First-principles data

## ZnGaAsS (R3m), Zn vacancy (V_Zn)
r2SCAN with HSE06 band edges results
remark: further charges may be stable
ZPL (e⁻ capture at q = -1): 1.24 eV
relaxation energy for electron capture in charge state -1: 0.61 eV
mean phonon energy ħω for electron capture at q = -1: 21 meV
lower limit of the Huang-Rhys parameter for electron capture at q = -1: 28.8
classical ΔEb for nonradiative electron capture at charge -1: 0.16 eV
Eem (radiative e⁻ capture, initial charge -1): 0.63 eV

## Ba2TiS4 (P2_1/m), Ti interstitial (Ti_i)
r2SCAN+rVV10 with HSE06 band edges results
number of unpaired spins in charge state +4: 0.00
number of unpaired spins in charge state +3: 1
number of unpaired spins in charge state +2: 2
number of unpaired spins in charge state +1: 3
number of unpaired spins in charge state 0: 4
number of unpaired spins in charge state -1: 5

## Ca2TiSnSi2O10 (P-1), interstitial H (H_i)
r2SCAN with HSE06 band edges results
remark: further charges may be stable
(+1/0) defect level above the top of the valence band: 3.71 eV
(+1/0) defect level below the bottom of the conduction band: 1.33 eV

## rubidium lithium molybdate (RbLiMoO4) (Cc), Ni incorporated on the Li sublattice (Ni_Li)
r2SCAN with HSE06 band edges results
ZPL for capture of a valence-band hole (initial charge state 0): 3.70 eV
Franck-Condon shift dFC for capture of a hole by a center of charge 0: 0.69 eV
avg. phonon energy (h⁺ capture at q = 0): 67 meV
ΔEb (classical, nonradiative hole capture, q = 0): 3.28 eV
peak emission energy Eem for hole capture at charge 0 (if radiative): 3.01 eV
full width at half maximum of the emission band at 300 K for hole capture at charge 0: 0.55 eV

## Ti2NiP5 (100) (Pnma), P termination above P
r²SCAN results
specific surface energy: 1.43 J m⁻²

## Sr2MgH6 (0001) (P-3m1), Sr termination above 3 H, from the bulk band edges
HSE results
E_vac − E_VBM: 4.16 eV

## aluminum nitride (AlN), N–O complex (N_i–O_N)
r²SCAN results
remark: O_N–N_i(+2) is lower with its parts further apart; the host may rearrange around O_N–N_i(+2); the host may rearrange around O_N–N_i(+1)
(+2/+1) defect level above the top of the valence band: 0.19 eV

## Ho6Ni2Sn (Immm), (100) surface, ending in Ho over Ho and Ho2Ni2Sn
r²SCAN results
workfunction: 2.91 eV

## CdSbS2Cl (Pnma), O incorporated on the Cl sublattice (O_Cl), optimal growth conditions for forming the defect
r2SCAN with HSE06 band edges results
remark: further charges may be stable
formation energy with the Fermi level at midgap: 1.28 eV

## beta-SnS (Cmcm), interstitial Sn
DD-RSH-CAM results
remark: further charges may be stable; By its imaginary polar vibration the perfect crystal would distort at 0 K, and these numbers are for the undistorted form
(+2/+1) defect level above the top of the valence band: 0.42 eV
(+2/+1) defect level below the bottom of the conduction band: 0.00 eV
(+1/0) defect level above the top of the valence band: 0.42 eV
(+1/0) defect level below the bottom of the conduction band: 0.00 eV

## magnesium arsenide (Mg3As2) (Ia-3), Se incorporated on the As sublattice (Se_As), 24d (0.27, 0, 0.25), at the defect's most favourable chemical potentials
r2SCAN with HSE06 band edges results
formation energy with the Fermi level at midgap: -0.12 eV

## 6H-silicon carbide (10-10), SiC termination above SiC
r²SCAN results
specific surface energy: 3.34 J m⁻²
measured: SiC (phase not stated): mean surface energy = 2.8 J/m² (ceramic)